Calculated properties

Q: What does r2SCAN give for Cr4Mo3 [C2/m] (+1.5% biaxial strain in the (001) plane)?
A: The mean density of states in a window of roughly ±0.2 eV centred on E_F is 0.694 states/eV per atom, the energy relative to the unstrained structure is 8.538 meV/atom and the average in-plane stress (tensile positive) is 6.788 GPa.

Q: What does rev-vdW-DF2 give for TiSnPtTe6 [Cm] (-2.4% biaxial strain in the (010) plane)?
A: The mean density of states in a window of roughly ±0.2 eV centred on E_F is 0.378 states/eV per atom, the energy relative to the unstrained structure is 5.998 meV/atom and the average in-plane stress (tensile positive) is -1.608 GPa.

Task: estimate the vdW-DF-cx result for AuAgBr5 [C2/m] (-0.8% biaxial strain in the (100) plane).
Answer: mean density of states in a window of roughly ±0.2 eV centred on E_F 0.435 states/eV per atom

Q: What does MS1 give for Ce2GeCl2 [P-3m1] (at 8 GPa)?
A: The mean density of states in a window of roughly ±0.2 eV centred on E_F is 0.842 states/eV per atom, the spin polarization near E_F is 91.73 % and the maximum local spin moment is 0.861 Bohr magnetons.

Task: estimate the r2SCAN result for W₃CrB₄ [Imm2] ([100] axis strained uniaxially by +1.5%).
Answer: mean density of states in a window of roughly ±0.2 eV centred on E_F 0.408 states/eV per atom, energy relative to the unstrained structure 3.105 meV/atom and longitudinal stress in uniaxial tension (+) or compression (−) 6.599 GPa

Task: estimate the LDA result for Cd2HgS3 [I4/mmm].
Answer: mean density of states in a window of roughly ±0.2 eV centred on E_F 0.315 states/eV per atom

Task: estimate the LDA result for V₂CrC₂ [Cmc2₁].
Answer: mean density of states in a window of roughly ±0.2 eV centred on E_F 0.667 states/eV per atom

Q: What does LAK give for PdPt₂NiGe₂ [P3m1] (pressurized to 3 GPa)?
A: The mean density of states in a window of roughly ±0.2 eV centred on E_F is 0.354 states/eV per atom.

Q: What does AM05 give for LaRuGe [P4/nmm]?
A: The mean density of states in a window of roughly ±0.2 eV centred on E_F is 0.778 states/eV per atom.

Q: What does r2SCAN+SOC give for HfTa₂Ge₂ [P4/mbm]?
A: The mean density of states in a window of roughly ±0.2 eV centred on E_F is 0.223 states/eV per atom.

Q: What does PBEsol give for TaNbC₂ [P-6m2] (pressurized to 20 GPa)?
A: The mean density of states in a window of roughly ±0.2 eV centred on E_F is 0.394 states/eV per atom and the average Fermi velocity is 4.573 10⁵ m/s.

Task: estimate the HSEsol result for Hf₃B₄ [Immm] (pressurized to 5 GPa).
Answer: mean density of states in a window of roughly ±0.2 eV centred on E_F 0.207 states/eV per atom

Q: What does r2SCAN give for TiWAl₆ [C2/m]?
A: The mean density of states in a window of roughly ±0.2 eV centred on E_F is 0.189 states/eV per atom.

Q: What does LDA (VWN) give for Ta3Cu5 [Cmmm] (on the lattice of Ta3Co5)?
A: The mean density of states in a window of roughly ±0.2 eV centred on E_F is 0.754 states/eV per atom.

Q: What does LDA give for NiRu₂Ge₂ [P4/mbm] (pressurized to 5 GPa)?
A: The mean density of states in a window of roughly ±0.2 eV centred on E_F is 0.811 states/eV per atom.

Task: estimate the LDA result for L12 Pt₃Al ((110)-plane biaxial strain: +0.8%).
Answer: mean density of states in a window of roughly ±0.2 eV centred on E_F 0.682 states/eV per atom, average Fermi velocity 3.808 10⁵ m/s, energy relative to the unstrained structure 2.693 meV/atom and average in-plane stress (tensile positive) 3.694 GPa

Q: What does PBEsol give for RbPdF6 [R-3m]?
A: The mean density of states in a window of roughly ±0.2 eV centred on E_F is 1.356 states/eV per atom.

Task: estimate the LDA result for Zn₃Sb₂ [P-3m1].
Answer: mean density of states in a window of roughly ±0.2 eV centred on E_F 0.304 states/eV per atom

Task: estimate the PBEsol result for half-Heusler HoNiBi.
Answer: mean density of states in a window of roughly ±0.2 eV centred on E_F 2.681 states/eV per atom, average Fermi velocity 0.664 10⁵ m/s, spin polarization near E_F -88.53 % and maximum local spin moment 3.658 Bohr magnetons

Q: What does WC give for Sb₂GaP₂As [I4mm]?
A: The mean density of states in a window of roughly ±0.2 eV centred on E_F is 0.264 states/eV per atom.

Task: estimate the PBEsol result for Ca₂ScAg₄Ge₃ [P-4m2] (same cell size and shape as Ca₂ScPd₄Ge₃).
Answer: mean density of states in a window of roughly ±0.2 eV centred on E_F 0.411 states/eV per atom, Voigt–Reuss–Hill shear modulus 24.15 GPa, Hill-averaged Young's modulus 67.50 GPa, elastic constant C11 138.8 GPa, elastic constant C12 74.54 GPa and elastic constant C13 105.5 GPa

Q: What does LDA give for Al₅Sc₃ [Cmmm]?
A: The mean density of states in a window of roughly ±0.2 eV centred on E_F is 0.585 states/eV per atom.

Q: What does vdW-DF3-opt1 give for Pd₆Cu [R-3]?
A: The mean density of states in a window of roughly ±0.2 eV centred on E_F is 1.825 states/eV per atom.

Task: estimate the rMGGAC result for RuNi₂Si₂ [I4/mmm].
Answer: mean density of states in a window of roughly ±0.2 eV centred on E_F 0.433 states/eV per atom